{"compound": "K3CrH6", "space_group": "Fm-3m", "system": "(110) face, 11.9 Å thick", "method": "r²SCAN+rVV10", "highest spin moment of any atom [μB]": 2.342}
{"compound": "Mg2Sc2MnS6", "system": "(110) slab, roughly 10 angstroms thick, using the ordered phase's crystallographic axes, outermost sulfur atoms replaced by tellurium", "method": "HISS", "highest spin moment of any atom [μB]": 4.493}
{"compound": "CsRb2OsO4", "space_group": "I-4m2", "method": "DFT-HSE06", "highest spin moment of any atom [μB]": 0.618}
{"compound": "Ruddlesden–Popper NaPrTiO4", "method": "PBEsol+U", "highest spin moment of any atom [μB]": 1.908}
{"compound": "KRbMnF5", "space_group": "Pmmm", "method": "rSCAN", "highest spin moment of any atom [μB]": 3.680}
{"compound": "LiFeCl4", "space_group": "I-4", "method": "HSE03", "highest spin moment of any atom [μB]": 4.013}
{"compound": "plutonium(III) oxybromide (PuOBr)", "space_group": "P4/nmm", "system": "(100) face, 10.1 Å thick", "method": "optPBE-vdW", "highest spin moment of any atom [μB]": 5.026}
{"compound": "CsRbHgTe", "space_group": "F-43m", "system": "Sb substituting for Te, 1 in 8", "method": "DFT-HSE06", "remark": "doubtful: differences from other cells or methods may come from unequal k-meshes, smearings or other settings", "highest spin moment of any atom [μB]": 0.449}